First-principles data

formula	symmetry	case	method	result
tetragonal Br2Ca2FH	P-4m2	-	MS2	harmonic average of the effective mass of holes over crystal directions 1.519 m₀
rhombohedral MgSe2Te3Zn4	R3m	+2% uniaxial strain along [11-20], other dimensions held	DFT-r2SCAN	harmonic average of the effective mass of holes over crystal directions 0.302 m₀; elastic strain energy 2.675 meV/atom; uniaxial stress (+ tensile, − compressive) 1.642 GPa